CsCaHClF in Pmmm | DFT-PBEsol (remark: doubtful: the cell and its end members may not have kept one structure) | enthalpy of mixing ΔH_mix from the P4/mmm end members CsCaHF2 and CsCaHCl2 45.33 meV atom⁻¹